Computed values

low-density amorphous InGaZnO4 (4.75 g/cm³), O atom (neighbours Zn at 1.92 Å (which has 4 O), In at 2.09 Å (4 O), In at 2.45 Å (6 O), In at 2.48 Å (5 O); 2.73 Å from the defect) at an O vacancy (charge +2; the missing O was bonded to 2 In and 1 Zn; nearest metals In at 2.2 Å, Zn at 2.3 Å, In at 2.4 Å, Ga at 3.2 Å and In at 3.5 Å), smeared by 1 eV, energy axis anchored to the peak position measured for ZnO by r²SCAN with half a core hole (remark: not checked against measurements; a learned potential made the glass; includes a lasting rearrangement of the glass) -> O K-edge XANES peak height (absolute cross section, peak 1 of 4) 1.02 Mb, oxygen K-edge photoabsorption cross section at peak 2 of 4 0.71 Mb, σ_peak (O K-edge XAS, peak 3 of 4) 0.88 Mb, peak absorption cross section σ_peak at the oxygen K edge (4th peak out of 4) 0.51 Mb
amorphous Ga2O3, O atom (neighbours Ga at 1.87 Å (which has 5 O), Ga at 1.89 Å (5 O), Ga at 1.89 Å (4 O); 2.71 Å from the defect) at an O vacancy (charge +2; the missing O was bonded to 3 Ga; nearest metals Ga at 1.9 Å, Ga at 2.1 Å, Ga at 2.3 Å, Ga at 3.0 Å and Ga at 3.1 Å), 1 eV broadening, energy scale calibrated to ZnO's measured peak by r²SCAN with half a core hole (remark: not checked against measurements; a learned potential made the glass; includes a lasting rearrangement of the glass) -> O K-edge XANES peak height (absolute cross section, peak 1 of 3) 0.97 Mb, oxygen K-edge photoabsorption cross section at peak 2 of 3 1.04 Mb, σ_peak (O K-edge XAS, peak 3 of 3) 0.87 Mb